Crystal; Symmetry; Case; Method; Volume [Å³ per atom]
triclinic Li₃O₉Ti₄; P1, No. 1; no spin; r2SCAN meta-GGA; 10
rhombohedral BiHfS₆Ta; R3, No. 146; -; r2SCAN meta-GGA; 24